Computed values

crystal  symmetry  system  theory  strain normal to the (0001) plane [%]
ThCu2Sb2  P-3m1  +1.5% biaxial strain in the (0001) plane  DFT-r2SCAN  -1.011
Be₂Zn₅S₇  R3m, no. 160  ε_biax = +2% in the (0001) plane  DFT-HSE06  -1.050
LiTlTiF₆  P312, no. 149  ε_biax = -1.5% in the (0001) plane  DFT-HSE06  1.461
Co2PtNi3  P3m1  -3.6% biaxial strain in the (0001) plane  DFT-PBEsol  2.369
FeCo4Ga3  R-3m  -3% biaxial strain in the (0001) plane  DFT-PBEsol  2.482
Co₃Ni  R3̄m, no. 166  ε_biax = -1.5% in the (0001) plane  DFT-PBEsol  0.835
BaNiCu₂  R3m, no. 160  ε_biax = -2% in the (0001) plane  DFT-r2SCAN  0.981
Cr₃MnSe₈  R3̄m, no. 166  ε_biax = -3% in the (0001) plane  rev-vdW-DF2  3.584
rhombohedral perovskite LaCuO₃  -  ε_biax = +0.5% in the (0001) plane  DFT-r2SCAN  -0.419
PtNi₇  P6̄m2, no. 187  ε_biax = -2.4% in the (0001) plane  DFT-r2SCAN  1.765
In₇Te₁₀  R32, no. 155  ε_biax = +1.5% in the (0001) plane  DFT-r2SCAN  -0.566
WSSe  P3m1, no. 156  ε_biax = -0.75% in the (0001) plane  HSE06+D3  0.387
NbW₃S₅Te₃  P3m1, no. 156  ε_biax = +1.5% in the (0001) plane  r2SCAN+D3(BJ)  -0.542
Ti2HfVN4  R3m  -1.5% biaxial strain in the (0001) plane  DFT-r2SCAN  1.154
AlBN₂  P3m1, no. 156  ε_biax = +1.5% in the (0001) plane  DFT-PBEsol  -0.548
La₃IrNi₂Pb₃  P6̄2m, no. 189  ε_biax = -0.75% in the (0001) plane  DFT-r2SCAN  0.733